Computed values

Formula	Symmetry	Case	Theory	Remark	Result
titanium disilicide (TiSi2)	No. 63	Br bound to the Ti vacancy, Br adjacent to 8 Si	RPBE on rescaled r²SCAN geometries	not checked against measurements; the lowest interstitial has a host atom off its site, which may take a high barrier to reach	interstitial Br–vacancy binding energy without zero-point correction (positive = attractive) 3.01 eV; vacancy trap binding energy for the bromine interstitial (attraction positive, r2SCAN ZPVE included) 3.00 eV
MoN	Pnma	Br trapped at a vacancy of Mo, Br next to 5 Mo and 6 N, host N displaced off the lattice sites	r2SCAN meta-GGA	not checked against measurements; the small cell strains the interstitial, raising its energy; the small cell strains the trapped impurity, raising its energy	interstitial Br–vacancy binding energy without zero-point correction (positive = attractive) 2.46 eV; interstitial Br–vacancy binding energy including zero-point energy (positive = attractive) 2.46 eV